{"formula": "Bi11In20Se48Tl", "sg": "F222", "xc": "HSEsol", "magnetization M [Bohr magnetons per atom]": 0.00}
{"formula": "CdCu2S4Si", "sg": "Pmn2_1", "xc": "HSE06+D3", "magnetization M [Bohr magnetons per atom]": 0.00}
{"formula": "GaN3Zr6", "sg": "P2_1/m", "xc": "DFT (LDA)", "magnetization M [Bohr magnetons per atom]": 0.00}
{"formula": "La17MnO36Sn6", "sg": "P1", "xc": "DFT-r2SCAN", "remark": "the magnetic order is undecided", "magnetization M [Bohr magnetons per atom]": 0.07}
{"formula": "Ca5MnO6", "sg": "C2/m", "xc": "DFT-HSE06", "magnetization M [Bohr magnetons per atom]": 0.00}
{"formula": "orthorhombic NbO3Sr", "xc": "DFT-r2SCAN", "magnetization M [Bohr magnetons per atom]": 0.00}
{"formula": "O48Pb15ReTi16", "sg": "Cm", "xc": "DFT-r2SCAN", "remark": "the magnetic order is undecided", "magnetization M [Bohr magnetons per atom]": 0.00}
{"formula": "Zn5Al4", "sg": "I4/mmm", "xc": "DFT-r2SCAN", "magnetization M [Bohr magnetons per atom]": 0.00}
{"formula": "GePbS2", "sg": "P2_1/c", "xc": "r2SCAN+rVV10", "magnetization M [Bohr magnetons per atom]": 0.00}
{"formula": "Bi2InK2", "sg": "C2/m", "xc": "r2SCAN+rVV10", "magnetization M [Bohr magnetons per atom]": 0.00}
{"formula": "Ca3Au2Bi2", "sg": "Cmmm", "xc": "r2SCAN+rVV10", "magnetization M [Bohr magnetons per atom]": 0.00}
{"formula": "B4MoY", "sg": "Pbam", "xc": "r2SCAN+rVV10", "magnetization M [Bohr magnetons per atom]": 0.00}
{"formula": "P8S15Se8TeZn8", "sg": "P1", "xc": "r2SCAN+D4", "magnetization M [Bohr magnetons per atom]": 0.00}
{"formula": "O32Si8SnZn15", "sg": "P1", "xc": "r2SCANh", "magnetization M [Bohr magnetons per atom]": 0.00}
{"formula": "Ba7MnO48Ru16", "sg": "P31m", "xc": "DFT-r2SCAN", "remark": "the magnetic order is undecided", "magnetization M [Bohr magnetons per atom]": 0.07}
{"formula": "Sb(PO4)(OH)", "sg": "P-1", "xc": "DFT-r2SCAN", "magnetization M [Bohr magnetons per atom]": 0.00}
{"formula": "SrPt2As2", "sg": "P21/c", "xc": "r2SCAN+rVV10", "magnetization M [Bohr magnetons per atom]": 0.00}
{"formula": "BCr2", "sg": "I4/mcm", "xc": "DFT-r2SCAN", "magnetization M [Bohr magnetons per atom]": 0.00}
{"formula": "BeNPr", "sg": "Cmcm", "xc": "DFT-r2SCAN", "remark": "4f moments left out", "magnetization M [Bohr magnetons per atom]": 0.00}
{"formula": "Bi2La2O12Ti3", "sg": "Pc", "xc": "DFT-r2SCAN", "magnetization M [Bohr magnetons per atom]": 0.00}
{"formula": "BiIn17Mo3O36", "sg": "P1", "xc": "DFT-HSE06", "magnetization M [Bohr magnetons per atom]": 0.00}
{"formula": "BaBiAs2", "sg": "C2/m", "xc": "r2SCAN+rVV10", "magnetization M [Bohr magnetons per atom]": 0.00}
{"formula": "GeAs2Te4", "sg": "R-3m", "xc": "r2SCAN+rVV10", "magnetization M [Bohr magnetons per atom]": 0.00}
{"formula": "Ca2SeI2", "sg": "R-3m", "xc": "HSE06+D3", "magnetization M [Bohr magnetons per atom]": 0.00}